- Li4FeSbTe2O12 [P1]: hybrid DFT (HSE06) computed energy gap 3.39 eV